Within r²SCAN+SOC, Mo substituting for Ta (Mo$_{Ta}$) in wolframite-type scandium tantalate (site fraction 1/4) is found to have a total spin magnetic moment of the cell of 0.997 Bohr magnetons, a largest on-site spin moment of 0.807 Bohr magnetons and a magnitude of the largest atomic orbital magnetic moment of 0.050 Bohr magnetons.
Zr substituting for Lu (Zr$_{Lu}$) in Ba$_{2}$Lu$_{2}$O$_{5}$ [P4/mmm] (site fraction 1/8) was studied in AM05, where its total spin magnetic moment of the cell equals 0.977 Bohr magnetons and its largest on-site spin moment equals 0.083 Bohr magnetons.
W substituting for Ga (W$_{Ga}$) in chalcopyrite copper gallium diselenide (site fraction 1/8) was studied in AK13, where its total spin magnetic moment of the cell equals 1 Bohr magnetons and its largest on-site spin moment equals 0.858 Bohr magnetons.
Within r²SCAN, Pb substituting for As (Pb$_{As}$) in a sheet of AsP$_{3}$ (site fraction 1/12) is found to have a total spin magnetic moment of the cell of 1 Bohr magnetons and a largest on-site spin moment of 0.155 Bohr magnetons.
Mo substituting for Cd in zinc-blende CdTe [F-43m] (1 in 16) was studied in r²SCAN (remark: doubtful: a missing or small moment may come from starting with too little spin, or none), where its total spin magnetic moment of the cell equals 0.001 Bohr magnetons and its largest on-site spin moment equals 0.000 Bohr magnetons.
Ti substituting for Mn in MnPO4 [Pnma] (25% Ti) was studied in r²SCAN (remark: not the ground state), where its total spin magnetic moment of the cell equals 13 Bohr magnetons and its largest on-site spin moment equals 4.077 Bohr magnetons.
Sn substituting for Al (site 2 of 2) in In3AlN4 [P3m1] (25% Sn) was studied in rSCAN (remark: doubtful), where its total spin magnetic moment of the cell equals 0.086 Bohr magnetons and its largest on-site spin moment equals 0.024 Bohr magnetons.
As substituting for Se (site 1 of 2) in FrCrSe2 [R3m] (1 in 14) was studied in r²SCAN, where its total spin magnetic moment of the cell equals 20 Bohr magnetons and its largest on-site spin moment equals 3.249 Bohr magnetons.
Within r²SCAN, N substituting for O (N$_{O}$) (site 2 of 3) in zinc tantalate [Imm2] (site fraction 1/24) is found to have a total spin magnetic moment of the cell of 1 Bohr magnetons and a largest on-site spin moment of 0.658 Bohr magnetons.
Li substituting for Cd in Mg2CdHgSe4 [P3m1] (1 in 4) was studied in r²SCAN+D3(BJ) (remark: doubtful: the moment doesn't fit the electron count, so bands are partly filled on this k-mesh), where its total spin magnetic moment of the cell equals 0.556 Bohr magnetons and its largest on-site spin moment equals 0.062 Bohr magnetons.
Ta substituting for Nb (Ta$_{Nb}$) (site 1 of 2) in ZrNb$_{2}$MoS$_{8}$ [P3m1] (site fraction 1/6) was studied in rVV10 (remark: doubtful), where its total spin magnetic moment of the cell equals 2.741 Bohr magnetons.
Pb substituting for Bi in SrBi2S4 [R-3m] (1 in 8) was studied in rMGGAC, where its total spin magnetic moment of the cell equals 1 Bohr magnetons and its largest on-site spin moment equals 0.167 Bohr magnetons.
Within r²SCAN, a neutral O monovacancy (V$_{O}$) (site 5 of 5) in Ca$_{2}$NiTe$_{4}$O$_{10}$Cl$_{2}$ [P$\bar{1}$] (supercell of 38 atoms) is found to have a total spin magnetic moment of the cell of 4 Bohr magnetons and a largest on-site spin moment of 1.639 Bohr magnetons.
Mn substituting for Si (Mn$_{Si}$) in chalcopyrite cadmium silicon arsenide (x_Mn = 25%) was studied in MGGAC, where its total spin magnetic moment of the cell equals 3.001 Bohr magnetons and its largest on-site spin moment equals 3.839 Bohr magnetons.
Within r²SCAN+rVV10, a neutral Sb monovacancy (V$_{Sb}$) (next to 4 In) in InAl$_{2}$As$_{2}$Sb [P3m1] (supercell of 48 atoms) (remark: doubtful) is found to have a total spin magnetic moment of the cell of 0.334 Bohr magnetons and a largest on-site spin moment of 0.029 Bohr magnetons.
Within r²SCAN, a neutral N vacancy in Li4ZnN2 [R-3m] (28-atom cell) (remark: doubtful) is found to have a total spin magnetic moment of the cell of 0.156 Bohr magnetons and a largest on-site spin moment of 0.012 Bohr magnetons.
Ni substituting for Zn (Ni$_{Zn}$) in chalcopyrite zinc tin phosphide (site fraction 1/8) was studied in r²SCAN (remark: doubtful: the moment doesn't fit the electron count, so bands are partly filled on this k-mesh), where its total spin magnetic moment of the cell equals 1.19 Bohr magnetons and its largest on-site spin moment equals 0.654 Bohr magnetons.
Within PBEsol+SOC, Ta substituting for Ge (Ta$_{Ge}$) in wurtzite-derived magnesium germanium nitride (site fraction 1/8) is found to have a total spin magnetic moment of the cell of 0.907 Bohr magnetons, a largest on-site spin moment of 0.446 Bohr magnetons and a magnitude of the largest atomic orbital magnetic moment of 0.073 Bohr magnetons.
Within r²SCAN, a neutral Ge vacancy (site 1 of 3) in SiGe [P-6m2] (36-atom cell) (remark: doubtful: the moment doesn't fit the electron count, so bands are partly filled on this k-mesh) is found to have a total spin magnetic moment of the cell of 1.372 Bohr magnetons and a largest on-site spin moment of 0.123 Bohr magnetons.
Ca substituting for Ba (Ca$_{Ba}$) in BaGd$_{2}$PdO$_{5}$ [P4/mbm] (site fraction 1/4) was studied in PBEsol, where its total spin magnetic moment of the cell equals 56 Bohr magnetons and its largest on-site spin moment equals 6.830 Bohr magnetons.
Within r²SCAN, Co substituting for Au (Co$_{Au}$) in Pd$_{9}$Au$_{2}$Ag [P4/mmm] (site fraction 1/4) (remark: doubtful) is found to have a total spin magnetic moment of the cell of 5.621 Bohr magnetons.
Neutral interstitial F (F$_{i}$) in KAgRuF$_{6}$ [P312] (supercell of 27 atoms) was studied in LDA, where its total spin magnetic moment of the cell equals 7 Bohr magnetons and its largest on-site spin moment equals 1.563 Bohr magnetons.
Within PBEsol0, a neutral Cs monovacancy (V$_{Cs}$) in CsGaSe$_{2}$ [C2/c] (supercell of 32 atoms) (remark: doubtful) is found to have a total spin magnetic moment of the cell of 1 Bohr magnetons.
A neutral interstitial H atom (H$_{i}$) in Sr$_{2}$SnS$_{3}$Se [Ama2] (supercell of 28 atoms) was studied in r²SCAN, where its total spin magnetic moment of the cell equals 1 Bohr magnetons and its largest on-site spin moment equals 0.186 Bohr magnetons.